Simulation summary

crystal, space group, case, theory, remark, result, measured
alpha-V2O5(010) slab, Pmmn, 5.8-Å-thick slab, LDA, -, electron affinity 5.55 eV, V2O5 (Pmmn): electron affinity = 6.46 eV
monoclinic BiSb3Se3Te3, Cm, "freestanding sheet, 2L", PBE0@PBE, -, calculated band gap 1.18 eV, -
Bi4Sb2Te2S7, -, freestanding sheet, vdW-DF-C09, doubtful: it includes the strain energy of another functional's geometry, energy of mixing from Bi4Sb2Te9 and Bi4Sb2S9 as such sheets 60.47 meV/atom, -
monoclinic CaGeSi, Cm, "gallium dopant on a silicon site (Ga_Si), site fraction 1/12", PET-MAD-S 1.6 (machine-learned potential), -, substitution energy 0.02 eV, -
hexagonal La3AgGeS7, P6_3, -, r2SCAN, -, hole mass (harmonic mean over directions) 1.119 m_e, -
CuSe2, Pnnm, "neutral Cu-on-Se antisite, 24-atom cell", PBEsol, -, density of states within about 0.4 eV of the Fermi level 0.483 states/eV per atom, -
CoNiIn2, P4/mmm, -, LDA, -, density of states within about 0.2 eV of the Fermi level 0.633 states/eV per atom; mean Fermi velocity 4.117 10⁵ m/s; spin polarisation near the Fermi level -2.98 %; largest spin moment on one atom 0.428 μB, -
Al4AsSb3, R3m, "(11-20) surface, 8.5 Å film", PBE+D3(BJ), -, electron affinity 4.10 eV, -
monoclinic Ga3Al3As2Sb4, Cm, -, PET-MAD-S 1.6 (machine-learned potential), -, formation energy -0.30 eV/atom, -
hexagonal Ca3SSe2(11-20) slab, P-6m2, 4.1-Å-thick slab, PBE, -, surface energy 0.54 J/m2, -
NiAs-type SnCu(10-10) slab, P6_3/mmc, 3.5-Å-thick slab, LDA, -, work function 4.53 eV, -
trigonal HfNb2CN2, P-3m1, "zirconium dopant on a niobium site (Zr_Nb), dopant: Zr, 25%", PBEsol, -, lattice constant a 3.170 Å; lattice constant c 7.744 Å; mean distance from the doped site to its 6 nearest neighbours 2.295 Å; change in volume per atom 2.197 %, -
MgZn2O3, Cm, "Ga substituting for Zn (site 2 of 4), 1 in 12", PET-OMat-S+D3(BJ) (machine-learned potential), -, substitution energy -0.29 eV, -
trigonal Mo2S2SeTe, P3m1, "neutral molybdenum-site vacancy (V_Mo) (site 4 of 4), 36-atom supercell", rVV10, -, mean outward shift of the defect site's first shell of neighbours 0.062 Å; largest shift of a host atom 0.220 Å, -
monoclinic InGaAlP3(010) slab, Cm, 8.0-Å-thick slab, PBE, -, calculated band gap 1.44 eV, -
rhombohedral Y3Pd4, R-3, -, revTPSS, -, density of states within about 0.4 eV of the Fermi level 0.521 states/eV per atom, -